Q: What does HSE06 on r2SCAN geometries give for a Zn atom (bonded to 4 O; 2.54 Å from the defect) at interstitial H (charge -1; as a hydroxyl; nearest metals Zn at 2.2 Å, Zn at 2.4 Å, Zn at 2.4 Å, Zn at 2.5 Å and Zn at 2.6 Å) in amorphous Ga-Zn oxide (Ga:Zn = 1:2) (remark: such values missed their lab check; a learned potential made the glass; metals trap two of the electrons, and in HSE06 such forms are almost never as stable as charge +1; includes a lasting rearrangement of the glass)?
A: The QCC C_Q for Zn-67 is 36.6 MHz.

Q: What does r2SCAN give for a Zn atom (bonded to 4 O; 3.76 Å from the defect) at an O vacancy holding one H (charge +1; as H on metal; the missing O was bonded to 4 Zn; nearest metals Zn at 1.9 Å, Zn at 1.9 Å, Zn at 2.1 Å, Zn at 2.6 Å and Zn at 3.2 Å) in amorphous indium zinc oxide with an atomic In:Zn ratio of 1:5 (remark: such values missed their lab check; a learned potential made the glass)?
A: The QCC C_Q for Zn-67 is 10.0 MHz and the asymmetry parameter of the nuclear quadrupole interaction is 0.16.

Task: estimate the LAK on r2SCAN geometries result for a Zn atom (bonded to 5 O; 3.81 Å from the defect) at an O vacancy (charge 0; the missing O was bonded to 1 In, 1 Ga and 1 Zn; nearest metals Ga at 1.7 Å, Zn at 1.7 Å, In at 2.2 Å, In at 3.0 Å and Zn at 3.3 Å) in a-In–Ga–Zn–O with cation ratio In:Ga:Zn = 2:1:3 (remark: such values missed their lab check; a learned potential made the glass).
Answer: QCC C_Q for Zn-67 7.0 MHz

Task: estimate the r2SCAN result for a Zn atom (bonded to 4 O; 3.70 Å from the defect) at an O vacancy (charge +2; the missing O was bonded to 1 Ga and 2 Zn; nearest metals Zn at 2.2 Å, Ga at 2.7 Å, Zn at 2.8 Å, Zn at 3.0 Å and Ga at 3.5 Å) in amorphous InGaZnO4 (cooled at 3 K/ps) (remark: such values missed their lab check; a learned potential made the glass; includes a lasting rearrangement of the glass).
Answer: QCC C_Q for Zn-67 29.9 MHz and asymmetry parameter of the nuclear quadrupole interaction 0.47

Q: What does HSE06 on r2SCAN geometries give for a Zn atom (bonded to 5 O; 3.07 Å from the defect) at interstitial H (charge -1; as H on metal; nearest metals Zn at 1.7 Å, Zn at 1.7 Å, Zn at 2.8 Å, Zn at 3.1 Å and Ga at 3.2 Å) in amorphous gallium zinc oxide with an atomic Ga:Zn ratio of 1:1 (remark: such values missed their lab check; a learned potential made the glass; usually not the lowest form at this charge; the sign means little, as η is near 1)?
A: The QCC C_Q for Zn-67 is -6.8 MHz.

Task: estimate the r2SCAN result for a Zn atom (bonded to 4 O; 2.34 Å from the defect) at an O vacancy with one H 3.7 Å away (charge -1; as H on metal; the missing O was bonded to 1 In and 2 Zn; the metals nearest to the vacant site are Zn at 1.7 Å, In at 1.8 Å, Zn at 1.8 Å, Zn at 3.0 Å and In at 3.4 Å) in amorphous indium zinc oxide with an atomic In:Zn ratio of 2:1 (remark: such values missed their lab check; a learned potential made the glass; it may ionize in a larger cell; metals trap two of the electrons, and in HSE06 such forms are almost never as stable as charge +1).
Answer: QCC C_Q for Zn-67 -28.4 MHz and asymmetry parameter of the nuclear quadrupole interaction 0.69

Task: estimate the r2SCAN result for a Zn atom (bonded to 5 O; 3.53 Å from the defect) at an O vacancy (charge 0; the missing O was bonded to 4 Zn; nearest metals Zn at 1.5 Å, Zn at 1.8 Å, Zn at 1.9 Å, Zn at 2.5 Å and Zn at 3.3 Å) in amorphous gallium zinc oxide with an atomic Ga:Zn ratio of 1:5 (remark: such values missed their lab check; a learned potential made the glass; the sign means little, as η is near 1).
Answer: QCC C_Q for Zn-67 7.6 MHz and asymmetry parameter of the nuclear quadrupole interaction 0.92

Q: What does LAK on r2SCAN geometries give for a Zn atom (bonded to 4 O at 1.92 to 2.09 Å) in amorphous Ga-Zn oxide (Ga:Zn = 2:1) (defect-free, quenched sample 3) (remark: such values missed their lab check; a learned potential made the glass)?
A: The QCC C_Q for Zn-67 is -15.2 MHz.

Task: estimate the r2SCAN with semicore states result for a Zn atom (bonded to 5 O at 1.93 to 2.20 Å) in a-In–Ga–Zn–O with cation ratio In:Ga:Zn = 2:3:1 (defect-free, melt-quenched sample 5) (remark: such values missed their lab check; a learned potential made the glass).
Answer: QCC C_Q for Zn-67 -21.8 MHz

Q: What does LAK on r2SCAN geometries give for a Zn atom (bonded to 4 O at 1.84 to 2.05 Å) in a-In–Ga–Zn–O with cation ratio In:Ga:Zn = 4:1:1 (defect-free, melt-quenched sample 6) (remark: such values missed their lab check; a learned potential made the glass)?
A: The QCC C_Q for Zn-67 is -28.6 MHz.

Task: estimate the HSE06 on r2SCAN geometries result for a Zn atom (bonded to 4 O; 3.17 Å from the defect) at an O vacancy holding one H (charge +1; as H on metal; the missing O was bonded to 1 In and 3 Zn; nearest metals Zn at 1.7 Å, Zn at 2.2 Å, In at 2.2 Å, Zn at 2.5 Å and Zn at 3.2 Å) in amorphous indium zinc oxide with an atomic In:Zn ratio of 1:3 (remark: such values missed their lab check; a learned potential made the glass).
Answer: QCC C_Q for Zn-67 30.2 MHz

Q: What does r2SCAN give for a Zn atom (bonded to 5 O; 3.96 Å from the defect) at an O vacancy (charge +2; the missing O was bonded to 2 In and 2 Zn; nearest metals In at 2.2 Å, Zn at 2.5 Å, Zn at 2.5 Å, Zn at 2.9 Å and Zn at 3.2 Å) in a-In–Ga–Zn–O with cation ratio In:Ga:Zn = 5:1:6 (remark: such values missed their lab check; a learned potential made the glass; includes a lasting rearrangement of the glass)?
A: The QCC C_Q for Zn-67 is -8.4 MHz and the asymmetry parameter of the nuclear quadrupole interaction is 0.17.

Task: estimate the r2SCAN result for a Zn atom (bonded to 4 O; 2.38 Å from the defect) at interstitial H (charge +1; as a hydroxyl; nearest metals Zn at 2.4 Å, In at 2.7 Å, In at 2.7 Å, In at 2.8 Å and Zn at 2.9 Å) in a-In–Ga–Zn–O with cation ratio In:Ga:Zn = 2:1:2 (remark: such values missed their lab check; a learned potential made the glass).
Answer: QCC C_Q for Zn-67 24.7 MHz and asymmetry parameter of the nuclear quadrupole interaction 0.32

Q: What does r2SCAN give for a Zn atom (bonded to 4 O; 3.93 Å from the defect) at an O vacancy with one H 2.4 Å away (charge -1; as H on metal; the missing O was bonded to 2 Ga and 1 Zn; the metals nearest to the vacant site are Ga at 1.5 Å, Zn at 1.7 Å, Ga at 2.1 Å, Ga at 2.6 Å and Ga at 2.9 Å) in amorphous gallium zinc oxide with an atomic Ga:Zn ratio of 5:1 (remark: such values missed their lab check; a learned potential made the glass; metals trap two of the electrons)?
A: The QCC C_Q for Zn-67 is -24.7 MHz and the asymmetry parameter of the nuclear quadrupole interaction is 0.84.

Q: What does r2SCAN with semicore states give for a Zn atom (bonded to 4 O at 1.95 to 2.00 Å) in a-In–Ga–Zn–O with cation ratio In:Ga:Zn = 3:1:1 (defect-free, melt-quenched sample 6) (remark: such values missed their lab check; a learned potential made the glass)?
A: The QCC C_Q for Zn-67 is -17.2 MHz.

Task: estimate the HSE06 on r2SCAN geometries result for a Zn atom (bonded to 4 O; 3.97 Å from the defect) at interstitial H (charge +1; as a hydroxyl; nearest metals Ga at 2.5 Å, Zn at 2.6 Å, Ga at 2.7 Å, In at 2.7 Å and In at 2.8 Å) in a-In–Ga–Zn–O with cation ratio In:Ga:Zn = 1:1:2 (remark: such values missed their lab check; a learned potential made the glass; includes a lasting rearrangement of the glass).
Answer: QCC C_Q for Zn-67 20.2 MHz

Task: estimate the LAK on r2SCAN geometries result for a Zn atom (bonded to 4 O; 3.59 Å from the defect) at an O vacancy holding one H (charge +1; as H on metal; the missing O was bonded to 3 In; nearest metals In at 2.0 Å, In at 2.0 Å, In at 2.2 Å, Zn at 3.3 Å and In at 3.6 Å) in amorphous In-Zn oxide (In:Zn = 5:1) (remark: such values missed their lab check; a learned potential made the glass).
Answer: QCC C_Q for Zn-67 38.4 MHz

Task: estimate the LAK on r2SCAN geometries result for a Zn atom (bonded to 4 O; 2.27 Å from the defect) at an O vacancy holding two H (charge +2; as one H on metal and a hydroxyl; the missing O was bonded to 2 In, 1 Ga and 1 Zn; nearest metals In at 2.2 Å, Zn at 2.2 Å, In at 2.3 Å, Ga at 2.3 Å and In at 3.4 Å) in a-In–Ga–Zn–O with cation ratio In:Ga:Zn = 5:1:3 (remark: such values missed their lab check; a learned potential made the glass).
Answer: QCC C_Q for Zn-67 -22.4 MHz

Task: estimate the LAK on r2SCAN geometries result for a Zn atom (bonded to 4 O; 3.18 Å from the defect) at interstitial H (charge +1; as a hydroxyl; nearest metals Zn at 2.4 Å, Zn at 2.5 Å, In at 2.7 Å, In at 2.7 Å and Zn at 3.0 Å) in amorphous In-Zn oxide (In:Zn = 1:2) (remark: such values missed their lab check; a learned potential made the glass).
Answer: QCC C_Q for Zn-67 -23.0 MHz

Q: What does HSE06 on r2SCAN geometries give for a Zn atom (bonded to 4 O; 3.68 Å from the defect) at an O vacancy (charge 0; the missing O was bonded to 3 In and 1 Zn; nearest metals In at 2.1 Å, In at 2.1 Å, Zn at 2.6 Å, In at 2.9 Å and Zn at 3.7 Å) in a-In–Ga–Zn–O with cation ratio In:Ga:Zn = 10:1:1 (remark: such values missed their lab check; a learned potential made the glass)?
A: The QCC C_Q for Zn-67 is 22.6 MHz.